First-principles data

Formula, Symmetry, Case, Functional, Remark, Result
barium iridium trioxide (BaIrO3), C2/c, "point defect La_{Ba} (10-fold site), sublattice concentration 1/6", r2SCAN+rVV10, -, D(E) averaged from about 0.4 eV below to about 0.4 eV above E_F 0.555 states/eV per atom
Al6Ti, C2/m, "point defect V_{Al}[0] (next to 10 Al and 2 Ti), calculated in a cell of 56 atoms", vdW-DF-C09, -, D(E) averaged from about 0.4 eV below to about 0.4 eV above E_F 0.648 states/eV per atom
Bi4As3, R-3m, "point defect Mg_{Bi} (3-fold site), sublattice concentration 1/16", LDA, doubtful, D(E) averaged from about 0.4 eV below to about 0.4 eV above E_F 0.471 states/eV per atom
BaCaAu2, Fm-3m, -, PBEsol, -, D(E) averaged from about 0.4 eV below to about 0.4 eV above E_F 0.617 states/eV per atom
Sn2AgSb3, Cc, "point defect Ag_{Sn}[0] (site 2 of 2), calculated in a cell of 36 atoms", HSE06, -, D(E) averaged from about 0.4 eV below to about 0.4 eV above E_F 0.228 states/eV per atom
Sn2AuPd3Sb6, R-3, "point defect Ag_{Pd}, sublattice concentration 1/6", r2SCAN, -, D(E) averaged from about 0.4 eV below to about 0.4 eV above E_F 0.425 states/eV per atom
TiAl2, I41/amd, -, AM05, -, D(E) averaged from about 0.4 eV below to about 0.4 eV above E_F 0.463 states/eV per atom
Ru6V5Si, Cmmm, "point defect v_{V}[0] (next to 8 Ru and 6 V), calculated in a cell of 36 atoms", LDA, -, D(E) averaged from about 0.4 eV below to about 0.4 eV above E_F 0.948 states/eV per atom
CaCoTeO6, P312, "neutral Li interstitial, 27-atom cell", optB88-vdW, -, D(E) averaged from about 0.4 eV below to about 0.4 eV above E_F 0.449 states/eV per atom; spin polarization near the Fermi level -58.08 %; net μ_spin per cell 2.09 Bohr magnetons; highest spin magnetic moment among all atomic sites 0.535 Bohr magnetons
InTi4MgC2, P-6m2, "point defect Ti_{In}[0], calculated in a cell of 32 atoms", BLYP, -, D(E) averaged from about 0.4 eV below to about 0.4 eV above E_F 0.761 states/eV per atom
Al4Ni2MoNb, P-4m2, "point defect Mo_{Al}[0] (next to 4 Al, 2 Mo, 2 Nb and 4 Ni), calculated in a cell of 32 atoms", HISS, -, D(E) averaged from about 0.4 eV below to about 0.4 eV above E_F 0.572 states/eV per atom
TiNbAl6, P4/mmm, -, HSE06, -, D(E) averaged from about 0.4 eV below to about 0.4 eV above E_F 0.440 states/eV per atom
NiIr3Si2, P-4m2, "point defect Ge_{Si}, sublattice concentration 1/8", SCAN+rVV10, -, D(E) averaged from about 0.4 eV below to about 0.4 eV above E_F 0.599 states/eV per atom
Sc4Si3, I-43d, -, HSE06, -, D(E) averaged from about 0.4 eV below to about 0.4 eV above E_F 0.369 states/eV per atom
L12 SnNi3, Pm-3m, "point defect W_{Sn}, sublattice concentration 1/8", r2SCAN+rVV10, -, D(E) averaged from about 0.4 eV below to about 0.4 eV above E_F 0.551 states/eV per atom
W3NbSe8, Imm2, -, rVV10, -, D(E) averaged from about 0.4 eV below to about 0.4 eV above E_F 0.320 states/eV per atom
Pt9Ti2Ge, P4/mmm, -, MVS, -, D(E) averaged from about 0.4 eV below to about 0.4 eV above E_F 0.483 states/eV per atom
tetragonal AlPt3, P4/mbm, "point defect Ru_{Pt} (site 1 of 3), sublattice concentration 1/24", HSE12s, -, D(E) averaged from about 0.4 eV below to about 0.4 eV above E_F 0.414 states/eV per atom
RhNaF6, Fm-3m, -, PBEsol, "doubtful: the average over energy may be far from the value at the Fermi level itself, and can even change the other way", D(E) averaged from about 0.4 eV below to about 0.4 eV above E_F 0.532 states/eV per atom
Bi2In3ScO4, Amm2, -, PBEsol, -, D(E) averaged from about 0.4 eV below to about 0.4 eV above E_F 0.252 states/eV per atom; highest Gamma-point phonon wavenumber of the calculated cell 635.7 1/cm
tungsten digermanide (WGe2), I4/mmm, -, HSE06, -, D(E) averaged from about 0.4 eV below to about 0.4 eV above E_F 0.150 states/eV per atom
InY8Se4, I4/m, -, HSE06, -, D(E) averaged from about 0.4 eV below to about 0.4 eV above E_F 0.484 states/eV per atom
Ba2Sr2Zn, I4/mmm, -, r2SCAN+D3(BJ), -, D(E) averaged from about 0.4 eV below to about 0.4 eV above E_F 1.087 states/eV per atom
NiCu6Al, P4/mmm, "Pt substituting for Cu (next to 2 Al, 8 Cu and 2 Ni), 1 in 24", r2SCAN, -, D(E) averaged from about 0.4 eV below to about 0.4 eV above E_F 0.365 states/eV per atom
SnLa3O2, I4/mmm, "point defect P_{O}, sublattice concentration 1/10", r2SCAN+D3(BJ), -, D(E) averaged from about 0.4 eV below to about 0.4 eV above E_F 0.356 states/eV per atom
W4Ta2PS9Se2, P1, intermediate pair configuration, rev-vdW-DF2, -, D(E) averaged from about 0.4 eV below to about 0.4 eV above E_F 0.416 states/eV per atom
AlHf4C2Se, P-6m2, -, LDA, -, D(E) averaged from about 0.4 eV below to about 0.4 eV above E_F 0.254 states/eV per atom
CoPt5, Amm2, "Pd substituting for Pt (site 3 of 5), 1 in 30", PBEsol, -, D(E) averaged from about 0.4 eV below to about 0.4 eV above E_F 1.385 states/eV per atom; spin polarization near the Fermi level -32.71 %; net μ_spin per cell 22.48 Bohr magnetons; highest spin magnetic moment among all atomic sites 2.141 Bohr magnetons
SnGa4Zn3Ca2, P-4m2, -, HSEsol, -, D(E) averaged from about 0.4 eV below to about 0.4 eV above E_F 0.200 states/eV per atom
InCu3Ag, P-1, "point defect V_{Cu}[0] (site 1 of 4), calculated in a cell of 30 atoms", r2SCAN+SOC, -, D(E) averaged from about 0.4 eV below to about 0.4 eV above E_F 0.295 states/eV per atom
Co5Fe3, R-3m, "point defect B_{i}[0], calculated in a cell of 32 atoms", WC, -, D(E) averaged from about 0.4 eV below to about 0.4 eV above E_F 0.966 states/eV per atom; spin polarization near the Fermi level -66.17 %; net μ_spin per cell 65.75 Bohr magnetons; highest spin magnetic moment among all atomic sites 2.763 Bohr magnetons
AgIr2LiO6, R3, "point defect V_{Li}[0], calculated in a cell of 40 atoms", PBEsol, -, D(E) averaged from about 0.4 eV below to about 0.4 eV above E_F 0.676 states/eV per atom